Calculated properties

tetradymite (Bi2Te2S) (space group R-3m); r2SCAN+D4; crystallographic density D_x 7.26 g/cm³; ΔE vs. competing phases -11 meV/atom; vs experimental value: density = 7550 kg/m³ (tetradymite)
Sr3SnO5 (space group I4/mcm), (100) surface; HSE06, as a correction to r2SCAN+rVV10 (remark: a learned potential puts a cut that couldn't be used 0.15 J/m² lower; the crystal distorts in a learned potential); IP_HSE06 2.45 eV; HSE06 electron affinity -0.25 eV
Sr24CeHf5O36 (space group P-3, no. 147); r2SCAN0; magnetic moment per atom 0.0 μB per atom
C54 TiGe2 (001) (space group Fddd, no. 70); DFT-LDA; surface energy per unit area 1.9 J/m2
WC-type CrC (11-21), no spin; r2SCAN meta-GGA; E_vac − E_F 3.5 eV
Sb16Se21S3 (space group P-1); the study of doping limits (r2SCAN+rVV10, against HSE06's band edges); n-type doping limit below the CBM 0.34 eV; p-type doping limit above the VBM 0.10 eV; higher of the two doping limits, each measured into the gap from its band edge 0.34 eV
tetragonal SrHfO3; HSE06 hybrid DFT; volume 14 Å^3/atom
SrMgAg2 (space group Pmma, no. 51); r2SCAN meta-GGA; volume 25 Å^3/atom
AlV3O9 (space group C2/c, no. 15); HSE06 hybrid DFT; calculated smallest direct band-gap energy E_g,dir 3.90 eV
Bi4TeSe2 (space group R-3m, no. 166); r2SCAN+D4; bulk modulus K 35 GPa
Pb24O23Se (space group Amm2, no. 38); HSE06+D3; magnetic moment per atom 0.0 μB per atom
Li3BaAg (space group P21/m, no. 11), compare: mixture; RPBE; RPBE equilibrium volume 29.08 Å^3/atom; ΔE_f (RPBE) -0.097 eV per atom; maximum local magnetic moment (RPBE) 0.00 μB
Cs2CaSe2 (space group Ibam, no. 72); r2SCAN+rVV10; magnetic moment per atom 0.0 μB per atom
Ca4Cu3Al (space group Cm, no. 8); r2SCAN meta-GGA; shear modulus of elasticity 16 GPa; tensile modulus 41 GPa
Zr3Fe2Si3 (space group Cmcm, no. 63); r2SCAN meta-GGA (remark: the magnetic order is undecided); magnetic moment per atom 0.5 μB per atom
ZrTa2B4 (space group Immm, no. 71); r2SCAN meta-GGA; ΔH_f -0.9 eV per atom